Computed values

- Ti<sub>2</sub>AgC [P-3m1]: r²SCAN, harmonic lowest optical phonon at Γ (negative if imaginary) by r2SCAN 57 cm⁻¹, highest phonon at Γ without the LO shift by r2SCAN 638 cm⁻¹, lowest phonon among the waves that double the cell (negative if imaginary) by r2SCAN 31 cm⁻¹, most imaginary phonon (negative, or 0 if there is none) by r2SCAN 0 cm⁻¹, top of the phonon spectrum by r2SCAN 672 cm⁻¹, mean phonon frequency by r2SCAN 302 cm⁻¹
- Ti<sub>5</sub>C<sub>3</sub>O<sub>2</sub> [C2/m]: r²SCAN, harmonic lowest optical phonon at Γ (negative if imaginary) by r2SCAN 159 cm⁻¹, highest phonon at Γ without the LO shift by r2SCAN 691 cm⁻¹, lowest phonon among the waves that double the cell (negative if imaginary) by r2SCAN 86 cm⁻¹, most imaginary phonon (negative, or 0 if there is none) by r2SCAN 0 cm⁻¹, top of the phonon spectrum by r2SCAN 692 cm⁻¹, mean phonon frequency by r2SCAN 396 cm⁻¹
- ScPt<sub>5</sub>Ge [P4/mmm]: r²SCAN, harmonic lowest optical phonon at Γ (negative if imaginary) by r2SCAN 82 cm⁻¹, highest phonon at Γ without the LO shift by r2SCAN 252 cm⁻¹, lowest phonon among the waves that double the cell (negative if imaginary) by r2SCAN 43 cm⁻¹, most imaginary phonon (negative, or 0 if there is none) by r2SCAN 0 cm⁻¹, top of the phonon spectrum by r2SCAN 263 cm⁻¹, mean phonon frequency by r2SCAN 146 cm⁻¹
- NaCa3AlAs2Se2 [P2/m]: r²SCAN+rVV10, harmonic lowest optical phonon at Γ (negative if imaginary) by r2SCAN 63 cm⁻¹, highest phonon at Γ without the LO shift by r2SCAN 363 cm⁻¹, lowest phonon among the waves that double the cell (negative if imaginary) by r2SCAN 36 cm⁻¹, most imaginary phonon (negative, or 0 if there is none) by r2SCAN 0 cm⁻¹, top of the phonon spectrum by r2SCAN 370 cm⁻¹, mean phonon frequency by r2SCAN 172 cm⁻¹
- KNbTeO6 [Ima2]: r²SCAN, harmonic lowest optical phonon at Γ (negative if imaginary) by r2SCAN -9 cm⁻¹, highest phonon at Γ without the LO shift by r2SCAN 920 cm⁻¹, lowest phonon among the waves that double the cell (negative if imaginary) by r2SCAN 19 cm⁻¹, top of the phonon spectrum by r2SCAN 933 cm⁻¹
- Hf<sub>2</sub>V<sub>3</sub>Re [P6<sub>3</sub>/mmc]: r²SCAN, harmonic lowest optical phonon at Γ (negative if imaginary) by r2SCAN 90 cm⁻¹, highest phonon at Γ without the LO shift by r2SCAN 318 cm⁻¹, lowest phonon among the waves that double the cell (negative if imaginary) by r2SCAN 45 cm⁻¹, most imaginary phonon (negative, or 0 if there is none) by r2SCAN 0 cm⁻¹, top of the phonon spectrum by r2SCAN 318 cm⁻¹, mean phonon frequency by r2SCAN 174 cm⁻¹
- Nd<sub>2</sub>Te<sub>3</sub>O<sub>12</sub> [P-3m1]: r²SCAN, harmonic lowest optical phonon at Γ (negative if imaginary) by r2SCAN 95 cm⁻¹, highest phonon at Γ without the LO shift by r2SCAN 834 cm⁻¹, lowest phonon among the waves that double the cell (negative if imaginary) by r2SCAN 43 cm⁻¹, most imaginary phonon (negative, or 0 if there is none) by r2SCAN 0 cm⁻¹, top of the phonon spectrum by r2SCAN 843 cm⁻¹, mean phonon frequency by r2SCAN 381 cm⁻¹
- Ca<sub>18</sub>Mg<sub>5</sub>PtO<sub>24</sub> [P-1]: r²SCAN, harmonic lowest optical phonon at Γ (negative if imaginary) by r2SCAN 86 cm⁻¹, highest phonon at Γ without the LO shift by r2SCAN 566 cm⁻¹, lowest phonon among the waves that double the cell (negative if imaginary) by r2SCAN 68 cm⁻¹, most imaginary phonon (negative, or 0 if there is none) by r2SCAN 0 cm⁻¹, top of the phonon spectrum by r2SCAN 609 cm⁻¹, mean phonon frequency by r2SCAN 304 cm⁻¹
- CdBe4Te5 [I-4m2]: r²SCAN+rVV10, harmonic lowest optical phonon at Γ (negative if imaginary) by r2SCAN 40 cm⁻¹, highest phonon at Γ without the LO shift by r2SCAN 518 cm⁻¹, lowest phonon among the waves that double the cell (negative if imaginary) by r2SCAN 24 cm⁻¹, most imaginary phonon (negative, or 0 if there is none) by r2SCAN 0 cm⁻¹, top of the phonon spectrum by r2SCAN 518 cm⁻¹, mean phonon frequency by r2SCAN 240 cm⁻¹
- R-Nb<sub>2</sub>O<sub>5</sub>: r²SCAN, harmonic lowest optical phonon at Γ (negative if imaginary) by r2SCAN 125 cm⁻¹, highest phonon at Γ without the LO shift by r2SCAN 826 cm⁻¹, lowest phonon among the waves that double the cell (negative if imaginary) by r2SCAN 40 cm⁻¹, most imaginary phonon (negative, or 0 if there is none) by r2SCAN 0 cm⁻¹, top of the phonon spectrum by r2SCAN 1011 cm⁻¹, mean phonon frequency by r2SCAN 379 cm⁻¹ [experiment: highest zone-centre phonon 995 cm⁻¹ (N, 298 K)]
- BaGeAs2 [I-42d]: r²SCAN, harmonic lowest optical phonon at Γ (negative if imaginary) by r2SCAN 61 cm⁻¹, highest phonon at Γ without the LO shift by r2SCAN 263 cm⁻¹, lowest phonon among the waves that double the cell (negative if imaginary) by r2SCAN -10 cm⁻¹, most imaginary phonon (negative, or 0 if there is none) by r2SCAN -10 cm⁻¹, top of the phonon spectrum by r2SCAN 281 cm⁻¹
- Ir<sub>3</sub>Sn<sub>7</sub> [Im-3m]: r²SCAN, harmonic lowest optical phonon at Γ (negative if imaginary) by r2SCAN 58 cm⁻¹, highest phonon at Γ without the LO shift by r2SCAN 229 cm⁻¹, lowest phonon among the waves that double the cell (negative if imaginary) by r2SCAN 56 cm⁻¹, most imaginary phonon (negative, or 0 if there is none) by r2SCAN 0 cm⁻¹, top of the phonon spectrum by r2SCAN 229 cm⁻¹, mean phonon frequency by r2SCAN 129 cm⁻¹
- Ba<sub>7</sub>In<sub>4</sub>HfTa<sub>4</sub>O<sub>24</sub> [R3m]: r²SCAN, harmonic lowest optical phonon at Γ (negative if imaginary) by r2SCAN 52 cm⁻¹, highest phonon at Γ without the LO shift by r2SCAN 823 cm⁻¹, lowest phonon among the waves that double the cell (negative if imaginary) by r2SCAN 47 cm⁻¹, most imaginary phonon (negative, or 0 if there is none) by r2SCAN 0 cm⁻¹, top of the phonon spectrum by r2SCAN 823 cm⁻¹, mean phonon frequency by r2SCAN 288 cm⁻¹
- Sc5Ta2N8 [C2/m]: r²SCAN, harmonic lowest optical phonon at Γ (negative if imaginary) by r2SCAN 102 cm⁻¹, highest phonon at Γ without the LO shift by r2SCAN 697 cm⁻¹, lowest phonon among the waves that double the cell (negative if imaginary) by r2SCAN 69 cm⁻¹, most imaginary phonon (negative, or 0 if there is none) by r2SCAN 0 cm⁻¹, top of the phonon spectrum by r2SCAN 697 cm⁻¹, mean phonon frequency by r2SCAN 383 cm⁻¹
- HfTi2O6 [I41/amd]: r²SCAN, harmonic lowest optical phonon at Γ (negative if imaginary) by r2SCAN -123 cm⁻¹, highest phonon at Γ without the LO shift by r2SCAN 715 cm⁻¹, lowest phonon among the waves that double the cell (negative if imaginary) by r2SCAN -123 cm⁻¹, most imaginary phonon (negative, or 0 if there is none) by r2SCAN -123 cm⁻¹, top of the phonon spectrum by r2SCAN 871 cm⁻¹
- Ti2W2AlC3 [P63/mmc]: r²SCAN, harmonic lowest optical phonon at Γ (negative if imaginary) by r2SCAN 50 cm⁻¹, highest phonon at Γ without the LO shift by r2SCAN 742 cm⁻¹, lowest phonon among the waves that double the cell (negative if imaginary) by r2SCAN 29 cm⁻¹, most imaginary phonon (negative, or 0 if there is none) by r2SCAN 0 cm⁻¹, top of the phonon spectrum by r2SCAN 742 cm⁻¹, mean phonon frequency by r2SCAN 387 cm⁻¹
- Ba<sub>35</sub>PtO<sub>36</sub> [Amm2]: r²SCAN, harmonic lowest optical phonon at Γ (negative if imaginary) by r2SCAN 40 cm⁻¹, highest phonon at Γ without the LO shift by r2SCAN 469 cm⁻¹, lowest phonon among the waves that double the cell (negative if imaginary) by r2SCAN 23 cm⁻¹, most imaginary phonon (negative, or 0 if there is none) by r2SCAN 0 cm⁻¹, top of the phonon spectrum by r2SCAN 469 cm⁻¹, mean phonon frequency by r2SCAN 180 cm⁻¹